Formula; Symmetry; Case; Functional; Remark; Result
trigonal Cd₅ZnTe₆; P3m1; +2.25% biaxial strain in the (11-20) plane, other dimensions held; DFT (LDA); doubtful; energy relative to the unstrained cell 9.721 meV/atom
hexagonal Li₂Co₃NbO₈; P6₃mc; -1.2% uniaxial strain along [11-20]; DFT-PBE; -; "energy relative to the unstrained cell 0.939 meV/atom; uniaxial stress, positive in tension -2.443 GPa"